decomposition of SiI3OCH(CH3)2* into CH3CH(CH3)O* + SiI3* on the Si-terminated (021) facet of TiSi2 in the C49 structure (cell axes a < c < b) by harmonic transition-state theory on RPBE//rev-vdW-DF2 (remark: the surface itself rearranges; an adsorbate has partly split; only an estimate, as no saddle converged; further bonds break past the saddle) -> log10 of the backward rate constant in s⁻¹ (300 °C, per site at unit coverages) 2.1
Si self-diffusion along the Σ5 (001) twist grain boundary in diamond-cubic Si, charge 0 by DD-PBE0 (remark: not checked against measurements) -> activation energy including any defect formation (along [310]) 3.24 eV, activation energy including any defect formation (along [-130]) 3.37 eV
clean Pt(111), surface Pt atom (bonded to 9 Pt, and to C of the adsorbate; 0.2 Å above the adsorbate-free surface's top heavy atom; one of 2 alike) beside reacted GaEt3 (split into C2H5Ga (on Pt) and 2 × C2H5 (on Pt)), coverage 0.94 per nm² by r²SCAN+rVV10 (remark: other products may be lower) -> shortest bond length Pt-Pt 2.76 Å, longest bond length Pt-Pt 2.95 Å, bond length Pt-C (to the adsorbate) 2.07 Å
diffusion of subsurface C toward the Mo(111) surface, 1.9 C atoms/nm², from its most stable site 2.15 to 4.3 Å deep to that up to 2.15 Å deep by rev-vdW-DF2 (remark: this method missed its lab check) -> overall barrier (without zero-point energy) 1.64 eV, zero-point correction to the barrier -0.04 eV, rate prefactor (300 °C) 8.6e+12 s⁻¹
BN (F-43m, cubic), Cu on the B site, charge +1, spin 3/2, about Td symmetry, nucleus: N with 4 B at 1.55 to 1.57 Å, 3.97 Å from the atom with the most spin, mean of 12 alike by HSE06 -> principal ¹⁴N hyperfine value (smallest in size) 0.87 MHz, principal ¹⁴N hyperfine value (middle in size) 0.89 MHz, principal ¹⁴N hyperfine value (largest in size) 3.26 MHz, core-polarization part of the isotropic ¹⁴N hyperfine coupling -0.71 MHz
Sc impurity at the coincidence interface of (110)-oriented Mo and (0001)-oriented Ru, most stable site, one solute atom per 1.05 nm², matched at 15:16 surface cells, rotated by 24.7°, Ru strained by 3% and 0.9% by r2SCAN (remark: an idealized interface, with no sites tried inside the Ru) -> shortest Sc-Ru distance from the solute 2.60 Å, shortest Sc-Mo distance from the solute 2.78 Å, Bader charge of the Sc solute 1.43 e, Voronoi volume of the Sc solute 16.6 Å³
amorphous Ga-Zn mixed oxide with a molar Ga-to-Zn ratio of 5:1, O atom (bonded to 2 Ga; 3.81 Å from the defect) at an O vacancy (charge +2; the missing O was bonded to 3 Ga; nearest metals Ga at 1.6 Å, Ga at 2.2 Å, Ga at 2.6 Å, Ga at 3.3 Å and Ga at 3.4 Å) by HSE06 on r²SCAN geometries (remark: such values missed their lab check; a learned potential made the glass; includes a lasting rearrangement of the glass) -> quadrupole coupling C_Q of ¹⁷O 5.15 MHz
elementary step AlH3* → AlH2* + H* at the Al/Ru-terminated (110) surface of RuAl by optB88-vdW//rev-vdW-DF2 (remark: this method puts whole depositions too far uphill) -> reaction energy (each species adsorbed separately) 0.05 eV